Calculated properties

| Compound | Case | Method | Remark | ¹⁷O quadrupole coupling C_Q (eQV_zz/h) [MHz] |
|---|---|---|---|---|
| InGaZnO4 (amorphous, quench rate = 3 K/ps) | O atom (bonded to 1 In, 1 Ga and 2 Zn; 3.50 Å from the defect) at an O vacancy holding one H (charge -1; as H on metal; the missing O was bonded to 1 In, 1 Ga and 1 Zn; nearest metals In at 1.7 Å, Ga at 1.8 Å, Zn at 2.1 Å, Zn at 2.8 Å and Ga at 3.1 Å) | LAK on r2SCAN geometries | such values missed their lab check; a learned potential made the glass; metals trap two of the electrons, and in HSE06 such forms are almost never as stable as charge +1 | -1.46 |